Within DFT (r2SCAN), the (211) zinc-blende ZnPo surface is found to have a surface energy γ of 0.36 J/m2.